Q: What does rev-vdW-DF2 give for solid Sn(tBu)2(C5H4NSe)2 (C5H4NSe has SMILES [Se-]c1ccccn1) (molecular crystal, space group C2, 1 formula unit per primitive cell)?
A: The Sn-Se bond length (avg.) is 2.678 Å, the Sn-C bond length (avg.) is 2.260 Å, the shortest intermolecular Se···H distance is 2.87 Å, the shortest intermolecular C···H distance is 2.86 Å and the smallest intermolecular H–H separation is 2.30 Å.